Calculated properties

SrSiN2 (I-42d, #122) was studied in GGA-PBEsol, where its bulk modulus equals 139 GPa.
HfNb3Se6 (R-3) was studied in MACE-MPA-0 (machine-learned potential), where its bulk modulus equals 45 GPa.